Calculated properties

ωB97M-V//ωB97X-D3(BJ) predicts that the gas-phase dissociative electron attachment e⁻ + TiPh(OMe)3 → TiPh(OMe)2 + OCH3⁻ (remark: not checked against measurements) has a minimum energy thermochemically required for the reaction at 0 K of 2.65 eV.
r2SCAN-D4//ωB97X-D3(BJ) predicts that the gas-phase dissociative electron attachment e⁻ + Fe(dmbd)(CO)3 → Fe(CO)3⁻ + dmbd (dmbd: 2,3-dimethylbutadiene) (remark: not checked against measurements; the double hybrid and the other functionals disagree; a ground state's spin is unsure) has a minimum energy thermochemically required for the reaction at 0 K of 0.86 eV.